Simulation summary

Formula; Symmetry; Case; Method; Surface energy [J/m2]
barium calcium cobalt nitride (BaCaCoN2); C2/m, #12; (11-1) face; r2SCAN; 0.65